Simulation summary

Within rev-vdW-DF2, the band of the O-H stretch of OH bonded to Hf (the 3rd highest in wavenumber of 3 such; one mode per cell) at the reacting site before the step Hf-O-H* + HfCl4 → Hf-O-HfCl3* + HCl (earlier: HfCl4 binds at O-H and loses Cl as HCl, then H2O replaces the grafted group's Cl with OH, releasing HCl (three times)) on α-cristobalite SiO2(101) with 4.9 single silanols per nm² (1.6 nm² cell) (remark: such values missed their lab check in r2SCAN+rVV10) is found to have an ω_harm of 3683 1/cm. Within LAK on r²SCAN geometries, an O atom (of a hydroxyl; neighbours Ga at 1.87 Å (which has 4 O), In at 2.22 Å (6 O); H at 0.980 Å; 0.98 Å from the defect) at interstitial H (charge +1; as a hydroxyl; nearest metals Ga at 2.4 Å, In at 2.7 Å, Ga at 2.8 Å, Zn at 2.9 Å and Ga at 2.9 Å) in InGaZnO4 (amorphous, low density, 5.53 g/cm³) (remark: such values missed their lab check; a learned potential made the glass) is found to have a ¹⁷O quadrupole coupling C_Q (eQV_zz/h) of -6.00 MHz and a quadrupolar asymmetry of 0.56.